DFT results

The band of the antisymmetric stretch of H bonded to Ru and Si (mixed with the symmetric stretch of H bonded to Ru and Si; 2 modes per cell) at the reacting site before the step SiH2Cl* → SiH2* + Cl* (earlier: SiH2Cl2 dissociates at its bond to Cl) on bare Ru(0001) surface (cell area 1.0 nm²) was studied in r2SCAN+rVV10 (remark: such values missed their lab check in r2SCAN+rVV10; two H had left the Si atom beforehand, which the equation doesn't show), where its harmonic wavenumber of the band's lowest mode equals 513 cm-1 and its harmonic wavenumber of the band's highest mode equals 533 cm-1.
Within r2SCAN+rVV10, the band of the symmetric N-C stretch of CH3 bonded to N (3 modes per cell) at the reacting site after the step Hf-O-H* + Hf(NMe2)4 → Hf-O-Hf(NMe2)3* + HNMe2 (earlier: HfCl4 binds at O-H and loses Cl as HCl, then H2O replaces the grafted group's Cl with OH, releasing HCl (three times)) on low-cristobalite SiO2(101) (single-silanol coverage: 4.9 nm⁻²) (cell area 1.6 nm²) (remark: such values missed their lab check in r2SCAN+rVV10; the product may have lower forms) is found to have a harmonic wavenumber of the band's lowest mode of 937 cm-1 and a harmonic wavenumber of the band's highest mode of 982 cm-1.